Calculated properties

When In5TlS6 in P21/m is calculated with r²SCAN, the elastic shear modulus is 19 GPa and the elastic modulus (E) is 49 GPa.

When Fe substituting for Sn in SnTi2O6 in P-31m is calculated with r²SCAN, against HSE06's band edges, the EC − ED is 2.54 eV, the acceptor ionization energy is 0.93 eV and the deepest defect level measured from the nearest band edge is 0.93 eV.

When Ga2Co in P4/mmm is calculated with r²SCAN, the theoretical density is 7.52 g cm⁻³, the energy above the convex hull of competing phases is -16 meV atom⁻¹, the cohesion energy is 3.67 eV atom⁻¹ and the DOS at the Fermi level is 0.52 per eV per atom.

When a (101) slab of Sm3SiS6Cl in P21 is calculated with r²SCAN, the E_surf is 0.59 J/m2.

We ran r²SCAN+rVV10 on Sn16In31NiSe16 in P2 and found that its bulk modulus B is 42 GPa.

When Hf3GeO8 in I-42m (against: GaAs) is calculated with G0W0 from r²SCAN, the calculated G0W0 band gap is 6.92 eV.

We ran r²SCAN on Ta3LaSr2O11 in Imm2 and found that its heat of formation is -3.39 eV atom⁻¹.

We ran r²SCAN+rVV10 on VFeTe2 in P21/c (non-spin-polarized) and found that its heat of formation is -0.10 eV atom⁻¹.

We ran r²SCAN on ordered Mg0.2Zn0.8Se in P3m1 and found that its elastic shear modulus is 26 GPa and its elastic modulus (E) is 68 GPa.

We ran r²SCAN+rVV10 on GaNbZr in I4/mmm and found that its particle elongation (Gibbs–Wulff construction) is 1, its particle flatness (Wulff model) is 1.17, its dominant facet family's share of the equilibrium crystal shape (ECS) area is 40 %, its ⟨γ⟩_Wulff is 2.245 J/m2, its 5 nm particle formation energy is -0.183 eV atom⁻¹ and its equilibrium morphology sphericity is 0.94.

When scheelite SrWO4 in I41/a is calculated with the study of doping limits (r²SCAN, against HSE06's band edges), the n-type Fermi-level limit below EC is 0.52 eV and the p-type dopability limit above the valence band edge is 1.25 eV.

When H at an interstitial site in Sr2O2F2 in C2/m is calculated with the study of a defect (r²SCAN+rVV10, against HSE06's band edges, with one trapped carrier's self-interaction removed), the E_f(defect) at EF = (EV + EC)/2 for the most favorable chemical potentials is 0.78 eV.

When half-Heusler PdScSb is calculated with r²SCAN, the heat of formation is -1.14 eV atom⁻¹.

When Sc2Cu17 in R-3m is calculated with r²SCAN, the theoretical density is 7.94 g cm⁻³, the energy above the convex hull of competing phases is 39 meV atom⁻¹, the cohesion energy is 3.97 eV atom⁻¹ and the DOS at the Fermi level is 0.47 per eV per atom.

We ran r²SCAN+rVV10 on chalcopyrite AlAgSe2 and found that its total magnetic moment per atom is 0.00 μ_B/atom.

When Fe8Ba6S15 in I4/m is calculated with r²SCAN+rVV10, the bulk modulus B is 50 GPa.

We ran r²SCAN+rVV10 on Pb15AsSe16 in Im-3m (non-spin-polarized) and found that its volume per atom is 28.5 Å^3/atom.

We ran r²SCAN+rVV10 on the (001) surface of PtSiSb in Pbca and found that its semi-local DFT electron affinity (EA) is 4.86 eV and its semilocal ionisation potential IP = E_vac − EV is 5.07 eV.

We ran r²SCAN on Zr6N5 in C2/m and found that its heat of formation is -1.80 eV atom⁻¹.

When Ag2Lu in I4/mmm is calculated with RPA on RPBE's orbitals, for r²SCAN's lowest face, the RPA surface energy is 1.29 J/m2.

We ran r²SCAN on a dilute Zr impurity in GaV3C in Cmcm and found that its Zr solution energy E_sol is 0.18 eV, its enthalpy of solution of Zr at saturation is 1.18 eV and its misfit volume of Zr is 8.5 Å3.

When CuRb3O2 in P21/c is calculated with r²SCAN, the bulk modulus B is 29 GPa.

When Ti8GaN4 in I4/m (anion: N) is calculated with r²SCAN, the ΔE_rxn for hydrolytic decomposition yielding NH3 is -2.33 eV per H₂O.

When SnZnSbP in Cc is calculated with HSE06 with spin-orbit coupling where it matters, at 300 K, the HSE06 density-of-states hole mass mdh is 0.29 m₀.

We ran r²SCAN+rVV10 on FeUB4 in Pbam and found that its volume per atom is 9.5 Å^3/atom.

We ran r²SCAN on the (100) surface of CaNb2O6 in Pbcn (on: anion) and found that its E_ads(H) on an anion is 0.44 eV.

We ran r²SCAN on TaRuO4 in Cmmm and found that its theoretical density is 8.47 g cm⁻³, its energy above the convex hull of competing phases is 114 meV atom⁻¹, its cohesion energy is 6.41 eV atom⁻¹ and its DOS at the Fermi level is 0.28 per eV per atom.

We ran HSE on La4Ti5Si4O22 in C2/m and found that its calculated smallest direct gap is 0.60 eV.

We ran G0W0 from r²SCAN, before the exciton on CdMoTeO6 in P-421m and found that its calculated Eg (G0W0, no excitonic correction) is 5.05 eV.

We ran r²SCAN+rVV10 on Pm2BaF8 in C2/m and found that its bulk modulus B is 85 GPa.

When the (100) surface of SnTa2O6 in C2/c is calculated with r²SCAN, the valence band maximum below the vacuum level is 5.41 eV.

When HfCs2F6 in P-3m1 is calculated with r²SCAN, the STH level depth is 4.73 eV and the STH binding energy is 1.896 eV.